DFT results

r2SCAN predicts that B₃Co₇Dy₂ (P6/mmm, no. 191) has a density of 9.31 g/cm³.